Computed values

Task: estimate the SevenNet-l3i5 (machine-learned potential) result for CoIr₄ [I4/m].
Answer: elastic tensor component C44 170.2 GPa, Poisson's ratio νH in the Hill approximation 0.337, longitudinal wave velocity of the polycrystalline aggregate 4.854 km s⁻¹, polycrystalline shear wave velocity 2.405 km s⁻¹ and Debye characteristic temperature from elastic data 334.1 K

Task: estimate the PBEsol result for Al replacing Fe (Al_{Fe}) in L21 Co₂FeGe (1 out of 8).
Answer: substitution energy E_sub -0.85 eV

Q: What does MVS give for CoB (cobalt monoboride) [Pnma]?
A: The density of states within about 0.2 eV of the Fermi energy is 0.196 states/eV per atom.

Q: What does mBEEF give for In substituting for Pb (site 4 of 4) in MgPb4S2Se3 [Cm] (1 in 12)?
A: The calculated largest gap near EF is 0.528 eV and the calculated energy gap between occupied and unoccupied states is 0.000 eV.

Q: What does PBEsol give for a (100)-oriented FO₄Rb₃ surface [I4/mmm] (4.0-Å-thick slab)?
A: The vacuum work function is 3.57 eV.

Task: estimate the SevenNet-l3i5 (machine-learned potential) result for AgF₂Na [C2/m].
Answer: Hill-averaged shear modulus GH 7.58 GPa, aggregate Young's modulus Y (VRH) 21.28 GPa, Poisson's ratio νH in the Hill approximation 0.404, longitudinal wave velocity of the polycrystalline aggregate 3.301 km s⁻¹, polycrystalline shear wave velocity 1.325 km s⁻¹ and Debye characteristic temperature from elastic data 176.5 K

Task: estimate the r2SCAN+SOC result for Zn replacing Au (Zn_{Au}) in AuInNi₄ [F4̄3m] (1 out of 4) (remark: not the ground state; doubtful).
Answer: density of states within about 0.4 eV of the Fermi energy 0.992 states/eV per atom

Task: estimate the r²SCAN result for a neutral missing Ti atom (v_{Ti}) (site 1 of 2) in AlC₂SiTi₄ [P6̄m2] (pure-element reservoirs, 32-atom supercell).
Answer: E_form 5.26 eV

Task: estimate the revPBE0 result for Cd₃Se₃Te₂Zn₂ [Cm].
Answer: calculated VBM–CBM gap 2.04 eV

Task: estimate the r2SCAN+SOC result for neutral antisite Pd on the Ru sublattice (Pd_{Ru}) in PdRuV₆ [Pm3̄] (pure-element reservoirs, 32-atom supercell) (remark: doubtful: it includes the strain energy of another functional's geometry).
Answer: E_form 0.58 eV

Q: What does HSE06 give for a neutral missing Bi atom (v_{Bi}) (site 1 of 2) in Bi₂FeO₆Ti [R3] (30-atom supercell)?
A: The average nearest-neighbor outward relaxation at the defect site is 0.242 Å and the maximum host-atom displacement Δr_max is 0.345 Å.

Q: What does r²SCAN give for Ge replacing As (Ge_{As}) in AsCu₃S₄ [P4̄3m] (1 out of 4)?
A: The substitution energy E_sub is -1.20 eV.

Q: What does HSE03 give for Mg5Bi [R32]?
A: The calculated VBM–CBM gap is 0.00 eV.

Q: What does HSE06 give for the (001) surface of GaAl2PAs2 [Immm] (17.0 Å film)?
A: The calculated VBM–CBM gap is 0.00 eV.

Q: What does vdW-DF give for the (101) surface of TaCo4Al5 [P4/mmm] (5.6 Å film) (remark: doubtful: it includes the strain energy of another functional's geometry)?
A: The E_surf is 2.35 J m-2.

Q: What does LDA give for Fe₂MnNi₃ [C2/m]?
A: The density of states within about 0.2 eV of the Fermi energy is 1.375 states/eV per atom, the spin polarization near the Fermi level is -34.93 % and the maximum local spin moment is 2.862 Bohr magnetons.